{"compound": "(031) Zr2O surface", "space_group": "Pnnm", "method": "r2SCAN meta-GGA", "surface energy [J/m2]": 1.93}
{"compound": "(001) Al2La3O7 surface", "space_group": "I4/mmm", "method": "r2SCAN+rVV10", "work function [eV]": 2.96}
{"compound": "SnMnN2", "space_group": "Pna21", "method": "r2SCAN+rVV10", "bulk modulus [GPa]": 140}
{"compound": "ZnCuAgSiTe4", "space_group": "I-4", "method": "HSE06 hybrid DFT", "calculated least direct gap [eV]": 1.66}
{"compound": "Cd3Cs2Te4", "space_group": "Ibam", "method": "r2SCAN meta-GGA", "shear modulus [GPa]": 9, "Young's modulus [GPa]": 23}
{"compound": "(10-17) silver indium disulfide surface", "space_group": "R-3m", "method": "r2SCAN meta-GGA", "remark": "perhaps lowered by a distortion", "surface energy [J/m2]": 0.42}
{"compound": "PrNiZnAl3", "space_group": "P-6m2", "method": "r2SCAN meta-GGA", "bulk modulus [GPa]": 102}
{"compound": "ordered CdSe0.25S0.75", "space_group": "I-42m", "method": "HSE06 hybrid DFT", "calculated band gap [eV]": 1.91}
{"compound": "VSiO3", "space_group": "R-3", "system": "temperature: 600", "method": "HSE06 hybrid DFT", "share of the heat-carrying phonons' scattering that is by four-phonon collisions at 600 K by the Boltzmann equation in HSE06 [%]": 3.6, "free path beyond which half of the heat is carried at 600 K by the Boltzmann equation in HSE06 [nm]": 26.8}
{"compound": "(210) thionyl difluoride surface", "space_group": "P21", "method": "r2SCAN+rVV10", "surface energy [J/m2]": 0.18}
{"compound": "double perovskite Sr2AlTaO6", "space_group": "Fm-3m", "method": "PBE0, of the electrons alone, at long wavelengths", "birefringence": 0.000, "refractive index": 1.959}
{"compound": "corundum-type dirhodium trioxide", "method": "DD-RSH-CAM with spin-orbit coupling", "calculated band gap [eV]": 2.59, "experiment": "optical gap = 1.22 eV (Rh2O3-I, corundum, indirect, weak transition near 830 nm, reflectance)"}
{"compound": "Hf2CCl2", "space_group": "P-3m1", "method": "r2SCAN meta-GGA", "contrast of the reflectance between polarisations at 555 nm [points]": 21}
{"compound": "(105) Re2VTa2 surface", "space_group": "P4/mmm", "method": "r2SCAN meta-GGA", "work function [eV]": 4.81}
{"compound": "Nb3TaCu2O11", "space_group": "C2/c", "method": "r2SCAN+U", "density [g/cm³]": 6.05}
{"compound": "AlScBe6Ag2O10", "space_group": "P-3m1", "method": "HSE06 hybrid DFT", "calculated least direct gap [eV]": 3.79}
{"compound": "Sc3Gd5O12", "space_group": "P1", "method": "r2SCAN meta-GGA", "remark": "the magnetic order is undecided", "largest atomic moment [μB]": 6.84, "magnetisation [T]": 0.29, "lead of parallel spins over the best other order [meV per magnetic atom]": -3}
{"compound": "trigonal yttrium oxide fluoride", "method": "r2SCAN meta-GGA", "density [g/cm³]": 5.23, "energy above competing phases [meV/atom]": -27, "cohesive energy [eV/atom]": 6.81, "experiment": "density = 5.23 g/cm³ (rhombohedral, powder, X-ray density, X-ray diffraction)"}
{"compound": "(0001) Bi2TeS2 surface", "space_group": "R3m", "method": "r2SCAN meta-GGA", "surface energy [J/m2]": 0.07}
{"compound": "MgNi3B2", "space_group": "Cccm", "method": "r2SCAN meta-GGA", "phonon-limited resistivity at 300 K along the best direction in r2SCAN [μΩ cm]": 17.27}
{"compound": "Hf4S", "space_group": "P2/c", "method": "r2SCAN meta-GGA", "energy of formation [eV/atom]": -0.63}
{"compound": "W2TaSi6", "space_group": "C222", "method": "Meep, on r2SCAN", "wire-grid extinction ratio at 365 nm [dB]": 57.0, "wire-grid transmittance at 365 nm [%]": 58}
{"compound": "In2TiSe5", "space_group": "P-1", "system": "(010) surface", "method": "r2SCAN+rVV10", "surface energy [J/m2]": 0.36}
{"compound": "Fe3Mn5Si16", "space_group": "Cm", "method": "r2SCAN meta-GGA", "calculated band gap [eV]": 0.31}
{"compound": "(10-10) Al6Tl4Na4Si6O24BrF surface", "space_group": "R3", "method": "r2SCAN meta-GGA", "surface energy [J/m2]": 1.07}
{"compound": "Ta6GaAl3", "space_group": "Amm2", "system": "spin-orbit: if heavy", "method": "the Boltzmann equation for a metal (on r2SCAN's electron-phonon coupling, with PBEsol's spin-orbit correction)", "phonon-limited resistivity at 300 K in r2SCAN, with any correction for spin-orbit coupling [μΩ cm]": 18.23, "phonon-limited resistivity at 300 K along the best direction in r2SCAN, with any correction for spin-orbit coupling [μΩ cm]": 9.80, "ratio of the highest to the lowest resistivity by direction in r2SCAN, with any correction for spin-orbit coupling": 3.29, "mean free path of electrons at 300 K in r2SCAN, with any correction for spin-orbit coupling [nm]": 12.0, "Drude lifetime of the electrons at 300 K in r2SCAN, with any correction for spin-orbit coupling [fs]": 21.3, "resistivity at 300 K of a square wire 8 nm wide in r2SCAN, with any correction for spin-orbit coupling [μΩ cm]": 19.6}
{"compound": "TiP-type HfAs", "method": "r2SCAN meta-GGA", "energy of formation [eV/atom]": -1.17}
{"compound": "Fe3Mn", "space_group": "Fm-3m", "method": "r2SCAN meta-GGA", "energy of formation [eV/atom]": 0.12}
{"compound": "neodymium metaborate", "space_group": "C2/c", "method": "r2SCAN meta-GGA", "remark": "4f moments left out", "net moment [μB/atom]": 0.00}
{"compound": "(11-3) V3B8 surface", "space_group": "C2/m", "method": "r2SCAN meta-GGA", "surface energy [J/m2]": 2.53}
{"compound": "K4Rb2O", "space_group": "P-6m2", "method": "r2SCAN meta-GGA", "mean ε2 of the transitions between bands from 800 to 2500 nm": 3.8, "mean absorption of a small sphere in water from 700 to 1350 nm [μm² per μm³]": 66.9, "mean absorption of a small sphere in water from 400 to 700 nm [μm² per μm³]": 19.5}
{"compound": "SrMg2Ag4", "space_group": "I4/mmm", "method": "r2SCAN meta-GGA", "net moment [μB/atom]": 0.00}